{"compound": "Mn diffusion along the Σ13 (431)[-111] symmetric tilt grain boundary in fcc Cu", "method": "RPBE", "remark": "the same calculation in r2SCAN missed its lab check; may depend on the cell's width", "migration barrier of the Mn interstitial or interstitialcy (along [-111]) [eV]": 1.49, "migration barrier of the Mn interstitial or interstitialcy (along [2-57]) [eV]": 1.49}